First-principles data

a-SiO₂ slab with 4.1 surface OH per nm², dichlorobis(cyclopentadienyl)hafnium adsorbed on a full inhibitor layer of bis(dimethylamino)dimethylsilane (bound by SiMe2(NMe2)2 + H* → SiC4H12N* + C2H7N; 2.1 per nm²), in-plane cell area 1.45 nm² by ωB97M-V//r2SCAN+rVV10 (remark: not checked against measurements; one patch of a glass that a learned potential made; the slab has a lower form) -> molecular adsorption energy (negative if bound) -0.99 eV
NH₂/NH-terminated amorphous Si₃N₄ (4.3 NH₂/nm², 4.3 NH/nm²), 3-hexyne adsorbed, in-plane cell area 1.16 nm² by optB88-vdW//r2SCAN+rVV10 (remark: not checked against measurements; one patch of a glass that a learned potential made; the slab has a lower form) -> molecular adsorption energy (negative if bound) -0.89 eV